First-principles data

Ge-doped AlN (P63mc, 2.78% of Al sites substituted, 1.3×10²¹ cm⁻³), regularly spaced neutral dopants, constrained to the pristine r2SCAN cell, no SO coupling by LAK on r²SCAN geometries (remark: not checked against measurements) → shift of the valence band edge on doping (aligned at the host's cores) 0.003 eV, spectral weight kept by the valence band edge 95 %, share of the valence band edge on Ge 0.8 %, spin splitting of the valence band edge (minority minus majority) 0.038 eV
bare GeO2 rutile (110), etch step *GeBr2 + HBr(g) → *GeBr2-Br + H (on 1 O) (HBr splitting its H-Br bond; once the site has reacted with 2 HBr), 1.07 nm² surface cell by r²SCAN+rVV10 (remark: not checked against measurements; an adsorbed atom ends beneath the surface; other bonds change too; sensitive to the slab's thickness) → energy of the same dissociation (from the separated reactants to its lowest product found, which may be bonded otherwise than in the equation) -1.32 eV
Zr-doped GaN (P63mc, 2.78% of Ga sites substituted, 1.2×10²¹ cm⁻³), regularly spaced neutral dopants, constrained to the pristine r2SCAN cell, no SO coupling by TASK on r²SCAN geometries (remark: not checked against measurements) → mean energy of the second-lowest Zr d level in the conduction band (above the valence band edge) 5.31 eV, bottom of the second-lowest Zr d level in the conduction band (above the valence band edge) 5.04 eV, top of the second-lowest Zr d level in the conduction band (above the valence band edge) 5.64 eV, filling of the second-lowest Zr d level in the conduction band 0.0 %, share on Zr of the second-lowest Zr d level in the conduction band 37 %
missing oxygen atom near the interface of o-Hf0.5Zr0.5O2(100) on a-Al2O3, site bonded to 1 Hf and 2 Zr, 3.3 Å on the orthorhombic Hf0.5Zr0.5O2 side of interface 1 by HISS (remark: one site in one model; the same calculation in HSE06 missed its lab check) → transition level above valence band of orthorhombic Hf0.5Zr0.5O2 (+2/+1) 4.43 eV, transition level above valence band of orthorhombic Hf0.5Zr0.5O2 (+1/0) 4.96 eV, transition level above valence band of orthorhombic Hf0.5Zr0.5O2 (0/-2) 5.94 eV
ScSi (space group Cmcm), interstitial O next to a vacancy of Sc, in a hole beside the vacant site by LAK + defect scattering theory (remark: not checked against measurements; another form may be the real one) → residual resistivity in the dilute limit (averaged over directions) 64.9 μΩ cm per at.%
diffusion of the pair of substitutional Si and a vacancy on Ta sites along the (10-13) twin boundary in WC-type TaN by RPBE (remark: not checked against measurements) → migration barrier (along [1-210]) 2.35 eV, migration barrier (along [30-3-2]) 5.33 eV
amorphous gallium zinc oxide with an atomic Ga:Zn ratio of 1:5, O atom (bonded to 4 Zn; 3.68 Å from the defect) at interstitial H (charge -1; as a hydroxyl; nearest metals Zn at 2.3 Å, Zn at 2.3 Å, Zn at 2.4 Å, Zn at 2.4 Å and Zn at 2.5 Å) by r2SCAN meta-GGA (remark: such values missed their lab check; a learned potential made the glass; it may ionize in a larger cell; metals trap two of the electrons, and in HSE06 such forms are almost never as stable as charge +1; includes a lasting rearrangement of the glass; the sign means little, as η is near 1) → quadrupole coupling C_Q of ¹⁷O 1.81 MHz, field-gradient asymmetry η 0.95
reaction Mo(PhEt)2* → Mo(PhEt)* + PhEt* on Mo(321) precovered with 9.0 NH per nm², 1.67 nm² cell, PhEt: ethylbenzene by RPBE//rev-vdW-DF2 (remark: the saddle has no imaginary mode on a rigid slab; the layer rearranges into a higher form than its reference, and a lower one may exist; the search may have missed a lower arrangement of the layer; getting through the layer probably has a higher barrier; the reactant is unbound in this method, so this means little) → activation barrier from the adsorbed reactant 2.41 eV
clean (0001) surface of β-Si3N4, C atom (in C3H7O; bonded to 3 H and C; one of 2 alike) of reacted AlMe2(OiPr) (split into Al (on N), 2 × CH3 (on Si) and C3H7O (on Si)), θ = 0.67 nm⁻² by r²SCAN ΔSCF on r²SCAN+rVV10 geometries (remark: its lab check passed, but had no case like this; the surface is metastable, as it has a lower form; other products may be lower) → core-level C 1s binding energy (from the vacuum level of the adsorbate-free surface, calibrated to one measured line) 289.85 eV
parallel CdI2-type ZnBr2-on-SnSe2 bilayer in AbC AbC registry, site order bottom to top, uppercase = anion, coherently strained layers by HSE06 on r²SCAN+rVV10 geometries (remark: not checked against measurements) → valence band maximum relative to the vacuum above (at 0.24 of the way from Γ to M) -6.366 eV, share of the valence band maximum on layer 1 from the bottom 100 %, share of the valence band maximum on layer 2 from the bottom 0.00 %, conduction band minimum relative to the vacuum above (at M) -4.922 eV, share of the conduction band minimum on layer 1 from the bottom 98 %, share of the conduction band minimum on layer 2 from the bottom 2 %
SiMe3Cl adsorbed on fluorinated anatase TiO2(001), with 4.7 terminal F per nm², coverage 0.78 per nm², intact by r²SCAN+rVV10 (remark: the real surface's reconstruction is left out; at best metastable, as a reacted form is lower in r2SCAN+rVV10) → net Bader charge on the adsorbate 0.10 e, vacuum level shift on adsorption -1.16 eV
glassy InGaZnO4, In atom (bonded to 5 O; 3.20 Å from the defect) at an O vacancy holding one H (charge -1; as H on metal; the missing O was bonded to 3 In; nearest metals In at 1.7 Å, In at 1.8 Å, In at 2.2 Å, Zn at 3.1 Å and In at 3.2 Å) by LAK on r²SCAN geometries (remark: such values missed their lab check, which had only other elements; a learned potential made the glass; it may ionize in a larger cell; metals trap two of the electrons, and in HSE06 such forms are almost never as stable as charge +1; the sign means little, as η is near 1) → quadrupole coupling C_Q of ¹¹⁵In -194 MHz
Si2Ta (space group P6_222), Ca diffusing by the vacancy mechanism, replacing silicon, with a silicon-site vacancy as its partner by r2SCAN meta-GGA → Bader charge of Ca (at the transition state) 1.10 e, magnetic moment of Ca (at the transition state) 0 μB, relaxation volume (at the transition state) 14.1 Å³, shortest Ca-Si distance (at the transition state) 2.65 Å, shortest Ca-Ta distance (at the transition state) 2.77 Å
CH3OH* → CH2OH* + H* on Ru(0001) precovered with 5.9 C2H5/nm², surface cell area 1.02 nm² by rev-vdW-DF2 (remark: not checked against measurements) → reaction energy (each species adsorbed separately) 0.21 eV
beta-Ga2O3 (space group C2/m), Na on Ga's site, on the 4i site with 6 O neighbours at a mean 1.99 Å by HSE06 hybrid DFT (remark: the host's gap may be too narrow) → transition level above valence band (+1/0) 0.66 eV, transition level below conduction band (+1/0) 3.55 eV, transition level above valence band (0/-1) 1.16 eV, transition level below conduction band (0/-1) 3.04 eV
gaseous La(NH2)2, name: diamidolanthanum by binary-encounter-Bethe (BEB) theory on G0W0 levels//ωB97X-D3(BJ) (remark: not checked against measurements) → total electron-impact ionization cross section at 50 eV 13.4 Å², total electron-impact ionization cross section at 70 eV 13.4 Å², total electron-impact ionization cross section at 100 eV 12.6 Å², total electron-impact ionization cross section at 200 eV 9.59 Å², total electron-impact ionization cross section at 500 eV 5.48 Å², total electron-impact ionization cross section at 1000 eV 3.28 Å²